Task: estimate the WC result for an ordered SrNi2Ge0.5Si0.5(10-10) slab in P-3m1, No. 164 (film thickness 7.0 Å).
Answer: average DOS within approximately ±0.2 eV of the Fermi level 0.680 states/eV per atom

Q: What does GGA-PBEsol give for WIr8 in I4/mmm?
A: The average DOS within approximately ±0.2 eV of the Fermi level is 0.744 states/eV per atom, the G_VRH is 236.7 GPa, the E_VRH is 588.1 GPa, the C11 is 718.0 GPa, the C12 is 155.1 GPa and the C13 is 263.4 GPa.

Q: What does HSE give for the (010) surface of TaNb2W2Mo in Amm2 (4.5 Å film)?
A: The average DOS within approximately ±0.2 eV of the Fermi level is 0.975 states/eV per atom.

Q: What does r²SCAN give for the (001) surface of MgAgBi in P4/nmm (20.6 Å film)?
A: The average DOS within approximately ±0.2 eV of the Fermi level is 0.175 states/eV per atom.

Q: What does LDA give for Co2Pd3Ni4 in C2/m?
A: The average DOS within approximately ±0.2 eV of the Fermi level is 1.195 states/eV per atom, the spin polarisation near the Fermi level is -73.24 % and the largest local magnetic moment (spin contribution) is 1.837 Bohr magnetons.

Q: What does GGA-PBEsol give for a FeCu2Al4(101) slab in I4/mmm, No. 139 (film thickness 7.6 Å)?
A: The average DOS within approximately ±0.2 eV of the Fermi level is 0.599 states/eV per atom.

Q: What does LDA give for the (110) surface of Au2Al in Fm-3m (17.0 Å film)?
A: The average DOS within approximately ±0.2 eV of the Fermi level is 0.354 states/eV per atom.

Q: What does WC give for an AuCu2Zn(100) slab in I-4m2, No. 119 (film thickness 9.4 Å) (remark: doubtful)?
A: The average DOS within approximately ±0.2 eV of the Fermi level is 0.264 states/eV per atom.

Task: estimate the GGA-PBEsol result for the (110) surface of Mg4Sc5Ni in P4/mmm (9.0 Å film).
Answer: average DOS within approximately ±0.2 eV of the Fermi level 1.273 states/eV per atom, spin polarisation near the Fermi level 4.77 % and largest local magnetic moment (spin contribution) 0.116 Bohr magnetons

Task: estimate the r²SCAN result for a ZrPS(100) slab in P4/nmm, No. 129 (film thickness 3.6 Å).
Answer: average DOS within approximately ±0.2 eV of the Fermi level 0.882 states/eV per atom

Task: estimate the r²SCAN result for a Fe2Hf3Si4(010) slab in C2/m, No. 12 (film thickness 7.8 Å).
Answer: average DOS within approximately ±0.2 eV of the Fermi level 0.493 states/eV per atom, spin polarisation near the Fermi level -11.88 % and largest local magnetic moment (spin contribution) 2.542 Bohr magnetons

Q: What does HSE12s give for an Ag3Zn3In(0001) slab in P6_3/m, No. 176 (film thickness 7.0 Å) (remark: doubtful)?
A: The average DOS within approximately ±0.2 eV of the Fermi level is 0.294 states/eV per atom.

Q: What does GGA-PBEsol give for CaYSe2F in P4/nmm, No. 129?
A: The average DOS within approximately ±0.2 eV of the Fermi level is 0.251 states/eV per atom, the C11 is 107.7 GPa, the C12 is 45.08 GPa, the C13 is 41.46 GPa, the C33 is 90.63 GPa and the C44 is -11.07 GPa.

Q: What does r²SCAN give for a L12 ZrPt3(111) slab in Pm-3m, No. 221 (film thickness 6.9 Å)?
A: The average DOS within approximately ±0.2 eV of the Fermi level is 0.620 states/eV per atom.

Q: What does r²SCAN+rVV10 give for the (001) surface of NiSb2 in Pa-3 (9.3 Å film)?
A: The average DOS within approximately ±0.2 eV of the Fermi level is 0.377 states/eV per atom.

Q: What does GGA-PBEsol give for Y2IrSi2 in C2/m, No. 12?
A: The average DOS within approximately ±0.2 eV of the Fermi level is 0.646 states/eV per atom, the G_VRH is 74.67 GPa, the E_VRH is 185.7 GPa, the Hill-averaged Poisson ratio is 0.243, the longitudinal sound velocity v_l (polycrystalline) is 5.449 km/s and the isotropic aggregate V_S is 3.174 km/s.

Q: What does HSE give for a TaPtCuZn(110) slab in F-43m, No. 216 (film thickness 4.3 Å)?
A: The average DOS within approximately ±0.2 eV of the Fermi level is 0.531 states/eV per atom.

Q: What does SG4 give for the (100) surface of Sr2Pd2Ga in Fdd2 (5.1 Å film)?
A: The average DOS within approximately ±0.2 eV of the Fermi level is 0.598 states/eV per atom.

Q: What does LDA (VWN) give for rock-salt thorium nitride in Fm-3m, No. 225?
A: The average DOS within approximately ±0.2 eV of the Fermi level is 0.495 states/eV per atom and the average electron speed at the Fermi level is 6.998 10⁵ m/s.

Task: estimate the r²SCAN result for a (001) film of VW (about 9 Å thick ({110} on the underlying cubic axes), with Hf for the outermost V).
Answer: average DOS within approximately ±0.2 eV of the Fermi level 0.865 states/eV per atom

Q: What does r²SCAN give for an IrIn2(101) slab in I4/mcm, No. 140 (film thickness 10.7 Å)?
A: The average DOS within approximately ±0.2 eV of the Fermi level is 0.352 states/eV per atom.

Q: What does LDA give for a Sr2Ag2In(100) slab in C2/c, No. 15 (film thickness 10.3 Å)?
A: The average DOS within approximately ±0.2 eV of the Fermi level is 0.635 states/eV per atom.

Q: What does r²SCAN give for a ScMnRh2(110) slab in Fm-3m, No. 225 (film thickness 4.4 Å)?
A: The average DOS within approximately ±0.2 eV of the Fermi level is 0.725 states/eV per atom and the largest local magnetic moment (spin contribution) is 4.118 Bohr magnetons.

Task: estimate the GGA-PBEsol result for a (110) film of Sc2PtSn (about 9 Å thick (on the ordered crystal's own axes), with Hf for the outermost Sc).
Answer: average DOS within approximately ±0.2 eV of the Fermi level 0.985 states/eV per atom